First-principles data

monoclinic C₅H₈S₃ [C2/c] / r2SCAN+D3(BJ) / atomic volume: 11.7 Å³ per atom
trigonal BaAgAlF₆ [P312], at p = 1.5 GPa / DFT (PBEsol) / electron effective mass: 0.59 m_e
orthorhombic Na₂InGaTe₄ [Fmm2] / SevenNet-l3i5 (machine-learned potential) / atomic volume: 37.9 Å³ per atom
rhombohedral InSc₂Al₄N₇ [R3m], -2% isotropic strain within the (0001) plane / r2SCAN meta-GGA / lattice constant a: 3.178 Å / lattice parameter c: 57.14 Å / ρ: 4.095 g/cm³ / average nearest-neighbor distance: 1.931 Å / shortest Sc–X distance (X in the first shell): 2.027 Å / longest Sc bond length in the first coordination shell: 2.136 Å